## monoclinic Sr₃AsP [P2₁/c]
r2SCAN+rVV10 results
rms vibrational amplitude of strontium along a single axis at T = 0 K: 0.046 Å
rms vibrational amplitude of arsenic along a single axis at T = 0 K: 0.046 Å
rms vibrational amplitude of phosphorus along a single axis at T = 0 K: 0.055 Å

## rhombohedral Gd₂O₃ (gadolinia) [R3̄c]
r2SCAN results
rms vibrational amplitude of gadolinium along a single axis at T = 0 K: 0.031 Å
rms vibrational amplitude of oxygen along a single axis at T = 0 K: 0.057 Å

## cubic Mn₃Si (trimanganese silicide) [Fm3̄m]
r2SCAN results
rms vibrational amplitude of manganese along a single axis at T = 0 K: 0.038 Å
rms vibrational amplitude of silicon along a single axis at T = 0 K: 0.050 Å

## orthorhombic Rb₂Pd₃S₄ [Fmmm]
r2SCAN results
rms vibrational amplitude of rubidium along a single axis at T = 0 K: 0.059 Å
rms vibrational amplitude of palladium along a single axis at T = 0 K: 0.041 Å
rms vibrational amplitude of sulfur along a single axis at T = 0 K: 0.055 Å

## triclinic ZnV₂Te₂O₁₀ [P1̄]
r2SCAN results
rms vibrational amplitude of zinc along a single axis at T = 0 K: 0.045 Å
rms vibrational amplitude of vanadium along a single axis at T = 0 K: 0.039 Å
rms vibrational amplitude of tellurium along a single axis at T = 0 K: 0.033 Å
rms vibrational amplitude of oxygen along a single axis at T = 0 K: 0.058 Å

## tetragonal TiSnO₄ [I4̄m2]
r2SCAN results
rms vibrational amplitude of titanium along a single axis at T = 0 K: 0.040 Å
rms vibrational amplitude of tin along a single axis at T = 0 K: 0.030 Å
rms vibrational amplitude of oxygen along a single axis at T = 0 K: 0.057 Å

## 2H-silver aluminate
r2SCAN results
rms vibrational amplitude of silver along a single axis at T = 0 K: 0.037 Å
rms vibrational amplitude of aluminum along a single axis at T = 0 K: 0.042 Å
rms vibrational amplitude of oxygen along a single axis at T = 0 K: 0.049 Å

## orthorhombic Ba₂TmInSe₅ [Cmc2₁]
r2SCAN+rVV10 results
rms vibrational amplitude of barium along a single axis at T = 0 K: 0.040 Å
rms vibrational amplitude of thulium along a single axis at T = 0 K: 0.036 Å
rms vibrational amplitude of indium along a single axis at T = 0 K: 0.042 Å
rms vibrational amplitude of selenium along a single axis at T = 0 K: 0.044 Å

## paulmooreite (Pb₂As₂O₅)
r2SCAN results
rms vibrational amplitude of lead along a single axis at T = 0 K: 0.037 Å
rms vibrational amplitude of arsenic along a single axis at T = 0 K: 0.042 Å
rms vibrational amplitude of oxygen along a single axis at T = 0 K: 0.066 Å

## orthorhombic YbBr₂ (ytterbium(II) bromide) [Pbca]
r2SCAN+rVV10 results
rms vibrational amplitude of ytterbium along a single axis at T = 0 K: 0.040 Å
rms vibrational amplitude of bromine along a single axis at T = 0 K: 0.049 Å

## tetragonal Ca₂As [I4/mmm]
r2SCAN+rVV10 results
rms vibrational amplitude of calcium along a single axis at T = 0 K: 0.056 Å
rms vibrational amplitude of arsenic along a single axis at T = 0 K: 0.045 Å

## tetragonal Ca₂ZnN₂ [I4/mmm]
r2SCAN results
rms vibrational amplitude of calcium along a single axis at T = 0 K: 0.047 Å
rms vibrational amplitude of zinc along a single axis at T = 0 K: 0.043 Å
rms vibrational amplitude of nitrogen along a single axis at T = 0 K: 0.059 Å

## monoclinic Cs₂KBP₂ [C2/m]
r2SCAN+rVV10 results
rms vibrational amplitude of cesium along a single axis at T = 0 K: 0.054 Å
rms vibrational amplitude of potassium along a single axis at T = 0 K: 0.070 Å
rms vibrational amplitude of boron along a single axis at T = 0 K: 0.072 Å
rms vibrational amplitude of phosphorus along a single axis at T = 0 K: 0.069 Å

## Cs2LiNd(BO3)2 [Pbcm]
r2SCAN results
rms vibrational amplitude of cesium along a single axis at T = 0 K: 0.046 Å
rms vibrational amplitude of lithium along a single axis at T = 0 K: 0.080 Å
rms vibrational amplitude of neodymium along a single axis at T = 0 K: 0.034 Å
rms vibrational amplitude of boron along a single axis at T = 0 K: 0.055 Å
rms vibrational amplitude of oxygen along a single axis at T = 0 K: 0.065 Å

## tetragonal Na₃WO₄Cl [P4/nmm]
r2SCAN results
rms vibrational amplitude of sodium along a single axis at T = 0 K: 0.068 Å
rms vibrational amplitude of tungsten along a single axis at T = 0 K: 0.033 Å
rms vibrational amplitude of oxygen along a single axis at T = 0 K: 0.066 Å
rms vibrational amplitude of chlorine along a single axis at T = 0 K: 0.060 Å

## Co2C [Pnnm]
r2SCAN results
rms vibrational amplitude of cobalt along a single axis at T = 0 K: 0.038 Å
rms vibrational amplitude of carbon along a single axis at T = 0 K: 0.053 Å